DFT results

SnNbZrS6 (space group P3m1), point defect As_S (site 5 of 6), 1 in 24 by r2SCAN+D3(BJ) -> density of electronic states g(E) within roughly 0.4 eV on either side of the Fermi level 0.313 states/eV per atom
Ga4Ir2Sc (space group R-3m), point defect Sn_Ga (10-fold site), 1 in 16 by AM05 -> density of electronic states g(E) within roughly 0.4 eV on either side of the Fermi level 0.445 states/eV per atom
ZnY4Se3 (space group I4/mmm), neutral point defect V_Zn, 32-atom cell by SCAN+rVV10 -> density of electronic states g(E) within roughly 0.4 eV on either side of the Fermi level 0.445 states/eV per atom
V5Ti (space group Cmmm) by MEAM (force field) -> lowest zone-center optical phonon frequency (negative if imaginary) 118.9 cm⁻¹
V4CaO8 (space group P1), neutral point defect Vac_O (site 7 of 8), 26-atom cell by r²SCAN -> average outward displacement of the defect's nearest neighbors 0.161 Å
AlYMgGe2 (space group P3m1), (11-20) surface, 6.4 Å film by PET-OMat-S (machine-learned potential) -> surface energy 0.95 J/m^2
PtCo, (10-10) thin film, about 9 Å thick, with Al for the outermost Pt by HSE06 -> net magnetic moment μ 1.09 μB/atom
TiIr3 (space group P63/mmc), (0001) surface, 8.8 Å film by r²SCAN -> ⟨dNN⟩ 2.629 Å, distance between the top and bottom atomic planes of the slab 6.501 Å, shortest interatomic distance d_min 2.603 Å